According to PBEsol ΔSCF on r2SCAN+rVV10 geometries, an Al atom (bonded to C and 2 Cl, and to 2 O of the surface) of intact adsorbed AlMeCl2 on monoclinic HfO2(-111) hydroxylated to 2.3 bridged and 2.3 terminal OH groups/nm² (coverage 0.76 × 10¹⁴ cm⁻²) (remark: not checked against measurements; a bond of the surface opens) has a core-level Al 2p3/2 binding-energy shift (relative to Al bonded to C and 2 Cl in gaseous AlMeCl2) of -2.58 eV. At the RPBE//rev-vdW-DF2 level, the reaction Ru(tmm)(CO)3* → Ru(CO)3* + tmm* on Ru(10-15) precovered with 8.9 NH per nm² (1.69 nm² cell, tmm: trimethylenemethane) (remark: no saddle, as the path falls straight to the products) shows a highest energy on the proposed pathway, relative to the vapour-phase reactant of 1.42 eV. According to r2SCAN+rVV10//rev-vdW-DF2, the reaction SiH2I2* → SiH2I* + I* on Si-terminated Mo3Si(110) precovered with 3.0 CO per nm² (1.35 nm² cell) (remark: the same calculation in rev-vdW-DF2 missed its lab check on clean surfaces' barriers) has an Ea,app (from the gas-phase reactant) of -1.75 eV and a ΔETS relative to the clean surface (gas-phase reference for both) of 0.08 eV. At the r2SCAN+rVV10 level, the band of the symmetric C-H stretch of CH3 bonded to C (one mode per cell) at the reacting site before the step Et* + H* → C2H6 (earlier: C2H6 dissociates at a bond to H) on bare iridium (111) substrate (lateral cell size 1.0 nm²) (remark: such values missed their lab check in r2SCAN+rVV10) shows a harmonic frequency of 2942 cm^-1, a band position with Morse anharmonic correction of 2803 cm^-1 and a harmonic wavenumber with deuterium substituted for hydrogen of 2114 cm^-1. At the transition-state theory on rev-vdW-DF2//r2SCAN+rVV10 level, the reaction CH3* + H* → CH4(g) (recombinative desorption) at two bonded surface atoms (Ga-CH3 and As-H) on otherwise bare GaAs(110) with its in-plane lattice constants changed by +1.5% (1.39 nm² slab cell) (remark: r2SCAN+rVV10 missed its lab check on barriers; a higher saddle may lie on the way) shows a log10 of the rate constant in s⁻¹ at 400 °C of 2.4, a log10 of the rate constant in s⁻¹ at 550 °C of 4.4 and a log10 of the rate constant in s⁻¹ at 700 °C of 5.8. According to DLPNO-CCSD(T)/CBS//B3LYP-D4 plus ωB97M-V/SMD solvation, the aqueous cleavage of the Si-O bond of Si(OH)2-O in the ring Si(OH)2O(SiH2O) (a cluster model of strained SiO2) by two HF (extra explicit H2O: 3, etchant: 1 mol/L, preassociated, mechanism: associative) (remark: this method missed its lab check; the change with temperature is unreliable) has a log10(k_Eyring/s⁻¹) per bond at 80 °C with 1 mol/L pre-associated etchant of 5.1. According to PBEsol, Ge_Nb at the 1/2⟨111⟩ screw dislocation in cubic Nb (niobium metal) (Im-3m) (b = 1/2⟨111⟩, line direction ⟨111⟩, defect spacing of 8.5 Å along the line) (remark: the same calculation in r2SCAN missed its lab check in other metals) has a binding energy to the dislocation (positive = attractive) of 0.16 eV. According to HSE06 on r2SCAN geometries, an O atom (bonded to 1 In and 2 Ga; to 1 In and 3 Ga without the defect; 2.12 Å from the defect) at an O vacancy (charge +2; the missing O was bonded to 2 In and 1 Ga; nearest metals In at 1.9 Å, In at 2.3 Å, Ga at 2.6 Å, Ga at 3.1 Å and In at 3.2 Å) in amorphous In-Ga oxide (In:Ga = 1:1) (remark: such values missed their lab check; a learned potential made the glass) has a ¹⁷O quadrupole coupling constant (C_Q) of 5.45 MHz. According to r2SCAN on r2SCAN+rVV10 geometries, a freestanding (001)-oriented Hf0.5Zr0.5O2 thin film 8 cation layers thick, cut from the ferroelectric orthorhombic Pca2_1 phase (c-axis bulk polarization, alternating hafnium and zirconium planes, uncovered surfaces, face polarity assigned as cut) (remark: not checked against measurements; the film left that phase as it relaxed, and what it became depends on the search) has a surface excess energy per unit area relative to the parent crystal, averaged over both sides of 1.463 J/m^2, a ΔE_tot w.r.t. the bulk P21/c phase of 357.2 meV per cation and an E_vac(P+ face) − E_vac(P− face) of 0.00 eV. According to r2SCAN, Ta→Al substitution (Ta in place of Al) at the Σ3 (112)[1-10] symmetric tilt GB in CsCl-structure IrAl (solute on the Al site 1.3 Å away from the interface plane, boundary area of 0.88 nm² per solute atom) (remark: not checked against measurements) has a segregation energy relative to a substitutional site in bulk IrAl (negative = favorable segregation) of -0.51 eV. At the r2SCAN level, Y at an Ru site in a-Ru50Zr50 (mean of the per-site values) (remark: not checked against measurements; a learned potential made the glass; only 1 site gave a value; sites were chosen for an easy hop of the host's atom) shows an activation barrier for a jump into an adjacent vacant Ru site of 0.21 eV. At the DD-PBE0 on HSE06 geometries level, Os at the Mg position (Os_Mg) in MgO (magnesia) (charge +1, spin 1/2, about D4h symmetry, nucleus: Mg with 6 O at 2.07 to 2.13 Å, 3.02 Å from the atom with the most spin, mean of 4 alike) shows a ²⁵Mg quadrupolar coupling constant CQ of -1.71 MHz and a Voronoi spin population of the atom of 0.002 electrons. According to rev-vdW-DF2, an ordered monolayer of the phosphonic acid C6H6F9O3P (R-PO(OH)2 → RPO3H* + ½ H2, R = 1H,1H,2H,2H-perfluorohexyl) on adsorbate-free Al(111) surface (molecules packed at 2.42 per nm², 1 to a cell) (remark: not checked against measurements) has a Φ_bare of 4.24 eV. At the harmonic transition-state theory on rev-vdW-DF2 level, the dissociation of adsorbed SiI3OCH3 into adsorbed SiI2OCH3 and I on the O-covered, Si-terminated NbSi2(10-12) surface (11.7 O nm⁻²) (simulation cell of 1.53 nm² in the surface plane) (remark: this method missed its lab check on clean surfaces' barriers; the layer has a lower arrangement that the search missed; the surface itself rearranges; the layer rearranges into a higher form than its reference, and a lower one may exist; may include a further rebuilding of the surface; any barrier to entering the layer is left out) shows a log10 of the reactive sticking probability at 300 °C, assuming no blocking by the layer of -5.2. According to PBEsol on HSE06 geometries, the N-F pair (N_O–F_i) in baddeleyite (zirconium dioxide) (charge -1, spin 1/2, on the O site with 3 Zr at a mean 2.09 Å, about C1 symmetry, nucleus: O with 4 Zr at 2.13 to 2.33 Å, 2.67 Å from the atom with the most spin) (remark: this charge is never the stable one) has a ¹⁷O A_iso of -12.0 MHz, an anisotropic ¹⁷O hyperfine coupling constant b (A∥ = a + 2b) of -4.40 MHz, a ¹⁷O nuclear quadrupole coupling e²Qq/h of -0.96 MHz and a Voronoi spin population of the atom of 0.027 electrons. At the r2SCAN+rVV10 on rev-vdW-DF2 geometries level, an ordered monolayer of the phosphonic acid C12H27O3P (R-PO(OH)2 → RPO3H* + H*, R = dodecyl, H* on a surface anion) on bare tetragonal SrTiO3(001), SrO-ended (2.2 molecules per nm², 2 per cell) (remark: this kind of calculation missed its lab check; such changes were mostly too negative; protons moved, so the layer isn't quite the equation's product; includes a rearrangement of the surface) shows a ΔWF upon coating (vacuum-level offset, band bending not included) of 2.06 eV. According to r2SCAN on r2SCAN+rVV10 geometries, a surface In atom (bonded to 5 O, and to N of the adsorbate; 1.0 Å below the adsorbate-free surface's top heavy atom; one of 2 alike) beside intact adsorbed HfCp(NMe2)3 on clean bixbyite In2O3(111) surface (coverage 0.56 × 10¹⁴ cm⁻²) (remark: at best metastable, as a reacted form is lower) has a ground-state QTAIM charge of In of 1.90 e and a final-state partial charge on In from Bader analysis, including the charge of the core hole of 2.30 e. At the dielectric-dependent r2SCAN hybrid on r2SCAN geometries level, Ge_In at the perfect screw dislocation in cubic InP (indium(III) phosphide) (F-43m) (Burgers vector 1/2⟨110⟩, line along ⟨110⟩, core structure: glide set, reconstructed with a double period, one defect per 16.7 Å of line) (remark: the same calculation in r2SCAN missed its lab check in Si) shows a binding energy to the dislocation in charge state +1 (positive = attractive) of 0.33 eV. At the RPBE//r2SCAN+rVV10 level, the reaction H(surface) + 1/2 Cl2(g) → Cl(surface) + 1/2 H2(g) on Ge(110), with one H on each top Ge atom, after replacing 2.2 H per nm² by Cl (1.36 nm² cell) (remark: r2SCAN+rVV10 missed its lab check on metals) shows an integral reaction energy at this coverage, averaged from zero coverage of -1.38 eV. At the HSE06 on r2SCAN geometries level, an O atom (bonded to 4 Zn at 1.81 to 2.41 Å) in gallium zinc oxide (amorphous, 1 Ga per 5 Zn) (quenched structure 7, no defects) (remark: such values missed their lab check; a learned potential made the glass) shows a ¹⁷O quadrupole coupling constant (C_Q) of 3.74 MHz. At the HSE06 level, vanadium at the Al position in monoclinic Al7InN8 (Cm) (chemically ordered alloy, 4b site, 4 N neighbors, mean bond length 1.90 Å) (remark: less sure for a partly filled d or f shell; the host's gap may be too narrow; this method missed its lab check) shows a charge-state transition level (2+/1+) referenced to the VBM of 1.17 eV, a charge-state transition level (2+/1+) under the CBM of 3.37 eV, a charge-state transition level (1+/0) referenced to the VBM of 2.17 eV, a charge-state transition level (1+/0) under the CBM of 2.37 eV, a charge-state transition level (0/1-) referenced to the VBM of 4.28 eV and a charge-state transition level (0/1-) under the CBM of 0.26 eV. At the RPBE//rev-vdW-DF2 level, the reaction (Cp)* → cyclo[CCHCHCHCH]* + H* on Mo/Si-terminated tetragonal MoSi2(110) (remark: not checked against measurements) shows a ΔE_rxn (species adsorbed separately) of 0.02 eV. According to binary-encounter-Bethe (BEB) theory on G0W0 levels//ωB97X-D3(BJ), gaseous GaOF (name: fluorooxogallium) (remark: not checked against measurements) has a total electron-impact ionization cross section Q_ion(100 eV) of 5.89 Å², a total electron-impact ionization cross section Q_ion(200 eV) of 5.30 Å², a total electron-impact ionization cross section Q_ion(500 eV) of 3.57 Å² and a total electron-impact ionization cross section Q_ion(1000 eV) of 2.33 Å². According to HSE06 on r2SCAN geometries, an O atom (bonded to 1 In and 2 Ga; 2.65 Å from the defect) at interstitial H (charge -1; as a hydroxyl; nearest metals Ga at 2.3 Å, Ga at 2.5 Å, In at 2.6 Å, In at 3.1 Å and In at 3.2 Å) in amorphous multicomponent oxide with In, Ga and Zn cations in a mole ratio of 3:2:1 (remark: such values missed their lab check; a learned potential made the glass; metals trap two of the electrons, and in HSE06 such forms are almost never as stable as charge +1; includes a lasting rearrangement of the glass) has a ¹⁷O quadrupole coupling constant (C_Q) of 5.49 MHz. According to LDA on r2SCAN+rVV10 geometries, a shorted metal-ferroelectric-metal structure of Pca2_1 ZrO2(111) with Ru(0001) as top and bottom electrodes (6 cation planes thick, hcp Ru strained to fit the film, abrupt single-domain model, polarization counted from cubic fluorite, with 1 O removed for each outermost cation at its top interface, polarized away from the top interface) (remark: not checked against measurements) has an out-of-plane E-field in the film (negative if depolarizing) of 2.4 MV/cm. According to HSE06 at r2SCAN's lattice, Mg at the Si position complexed with vanadium at the Si position in 4H-silicon carbide (P63mc) (4H polytype, charge +1, Cs symmetry, local vibrational mode: the highest of 4, mostly of atoms other than the defect's Mg, in a phonon gap) (remark: its lab check passed, but had no case like this) has a harmonic vibrational frequency of 664 cm^-1. According to RPBE on rescaled PBEsol geometries, the close-packed A-type ledge, whose riser is a square microfacet, on the (111) face (titanium termination) of cubic TiN (titanium mononitride) (Fm-3m) (stepped (113) surface, 4.3 Å terraces separated by unreconstructed monolayer-high steps, edge termination favored by PBEsol at the middle of the chemical potential range, least coordinated site N with 3 neighbors, 1.3 N atoms per period above the bulk-plus-terrace count) (remark: such dipoles came out smaller than the few measured ones) has a step dipole moment per repeat unit (positive when it reduces the work function) of 0.066 D. According to HSE06, Li at the B position (Li_B) in monoclinic Al7BN8 (Cm) (ordered alloy) has a shortest Li–N bond length, q = -2 of 2.04 Å and a distance of the Li atom from the lattice site, charge -2 of 0.07 Å. At the HISS level, the Cd-vacancy pair (Cd_Ga–Vac_Ga) in GaN (gallium(III) nitride) (total magnetic moment 1 μB for q = +1 and 0 μB for q = 0) (remark: the same atoms are lower as another defect; such values missed their lab check) shows a photon energy of vertical emission on electron capture at charge +1, if radiative of 1.79 eV, an E_abs for electron photoemission to the conduction band from q = 0 (vertical) of 3.27 eV, an Eem for hole capture at q = 0 (vertical, if radiative) of 0.79 eV and a vertical photoionisation energy for hole release from charge state +1 of 2.27 eV. At the PBEsol on rescaled r2SCAN geometries level, cleavage fracture on (001) planes in tetragonal NbP (niobium phosphide) (I41md) (NbAs-type, cleaved between atomic layers 1.91 Å apart to give Nb- and P-terminated surfaces) (remark: not checked against measurements; may be of another magnetic state) shows a rigid decohesion energy (sum over both surfaces, no relaxation) of 5.14 J/m^2 and a maximum traction under rigid separation (estimated at the r2SCAN peak-traction opening) of 34.9 GPa. At the ωB97M-V/SMD//B3LYP-D4 level, the aqueous cleavage of the Si-N bond of Si(OSiH3)2(NH2)-NHSiH3 (a cluster model of silicon oxynitride) by HO2⁻ (keeping its O-O bond) (with 3 extra explicit water molecules and 1 M etchant, via an associative route) (remark: this method missed its lab check; the vibrations don't confirm a saddle) shows an electronic energy of the Si–O bond-forming first transition state with respect to the separated reactants of -27.5 kJ mol⁻¹. At the ωB97M-V/SMD//B3LYP-D4 with no outer waters level, [AsO3(H3SiO4)]2- (solvent: water) (tetrahedral, singlet, ligand bound by 1 O, protonated at O ×3; ligand, in any protonation state: silicate) shows an As partial atomic charge (IAO) of 2.05 e, a sum of IAO partial charges over the atoms of the H3SiO4 ligand of -0.69 e, an average partial charge on an oxo oxygen atom from intrinsic atomic orbital analysis of -1.12 e and a highest IAO charge on any H atom of 0.426 e.